When a neutral gallium-on-rhodium antisite defect in GaRh$_{4}$LiO$_{8}$ (space group F-43m) (56-atom simulation cell, with respect to the elemental phases) is calculated with PBEsol, the defect formation energy is -3.20 eV. When lanthanum on the barium site in Cu$_{2}$BaS$_{2}$ (space group I4/mmm) (site fraction 1/5) is calculated with WC (remark: doubtful), the total magnetic moment per cell is 0.407 μB and the maximum local spin moment is 0.089 μB. When brannerite-type thorium titanate is calculated with HSE06, the calculated E$_{gap}$ is 4.68 eV. When Sc2SbS (space group R3m) is calculated with r2SCAN+SOC, the volume per atom is 21.4 Å³ per atom. We ran PET-OMAD-S (machine-learned potential) on YAu8Al2 (space group C2/m) and found that its volume per atom is 17.6 Å³ per atom. We ran PBEsol on TiTaMoIr (space group F-43m) and found that its c$_{44}$ is 102.3 GPa, its ν$_{VRH}$ is 0.292, its longitudinal sound velocity v$_{l}$ (polycrystalline) is 5.470 km/s, its transverse wave speed c$_{T}$ in a polycrystalline solid is 2.966 km/s and its Θ$_{D}$ (elastic) is 396.1 K. We ran r²SCAN on an isolated sheet of Nb$_{2}$Se$_{3}$ (space group P3m1) (layer count 1) (remark: doubtful: it includes the strain energy of another functional's geometry) and found that its heat of formation is -0.92 eV per atom. When the (110) surface of Ag$_{5}$ScY$_{4}$ (space group P4/mmm) (5.0 Å slab) is calculated with HSE06 (remark: doubtful: it includes the strain energy of another functional's geometry), the surface energy is 1.05 J/m2. We ran HSE06 on Hf3Nb6Al5Hg (space group Cmmm) (close pair) (remark: doubtful: it includes the strain energy of another functional's geometry) and found that its pairwise interaction energy ΔE$_{int}$ (positive = repulsive) is -0.049 eV. We ran PBEsol on Hg substituting for Tl (site 1 of 2) in RbTl2InBr4 (space group P2/m) (1 in 8) and found that its substitution energy E$_{sub}$ is 1.45 eV. When Ba$_{2}$CN$_{2}$I$_{2}$ (space group C2/m) is calculated with HSE06, the calculated width of the largest electronic gap close to E$_{F}$ is 4.637 eV and the calculated HOMO-LUMO energy gap ΔE$_{HL}$ is 4.637 eV. We ran PBEsol on CuRbH$_{2}$ (space group Fd-3m) (remark: doubtful: two programs disagree under PBEsol) and found that its maximum phonon frequency at Γ (simulation cell) is 1728 cm⁻¹. We ran AM05 on Ti<sub>2</sub>Ir<sub>2</sub>CoCuAl<sub>2</sub> (space group P-4m2, tetragonal) and found that its D(E) averaged from about 0.4 eV below to about 0.4 eV above E$_{F}$ is 0.606 states/eV per atom, its spin polarisation near the Fermi level is 14.37 % and its maximum local spin moment is 1.024 μB. When GaZnCu$_{6}$ (space group P-6m2) is calculated with r2SCAN+D3(BJ)-ATM, the D(E) averaged from about 0.4 eV below to about 0.4 eV above E$_{F}$ is 0.278 states/eV per atom. We ran r2SCAN+D3(BJ) on lutetium pyrogermanate (space group C2/m) (remark: doubtful) and found that its reciprocal of the direction-averaged inverse hole effective mass is 2.713 m₀. When NbPo$_{2}$H (space group R3m) is calculated with rev-vdW-DF2, the CBM effective mass is 0.46 m₀.